First-principles data

[HSE] BaMg3Ga2(110) surface [No. 12], 8.8 Å thin film: work function = 3.01 eV
[r2SCAN+SOC] Pd7SnGe2(100) surface [No. 139], 8.0 Å thin film: work function = 4.56 eV
[r2SCAN+rVV10] CoPt4Ni4 [I4/mmm], (100) surface, 15.8 Å film: work function = 4.84 eV
[vdW-DF3-opt1] ScRuPtSn [I-4m2], (100) surface, 4.3 Å film: work function = 3.89 eV
[GGA-PBEsol] V5Si(100) surface [No. 65], 6.1 Å thin film: work function = 4.94 eV
[r2SCAN+D3(BJ)-ATM] ScIn2AlN4 [R3m], (11-20) surface, 4.7 Å film: work function = 4.43 eV
[rVV10] Hf2TaSn2Se10 [No. 12], sheet, number of layers: 2 (remark: doubtful: the cells may differ in a second way, such as a distortion that only some of them made, so their differences needn't come from the stated change): work function = 5.67 eV
[HSE] Fe7Si(100) surface [No. 139], 5.9 Å thin film: work function = 4.81 eV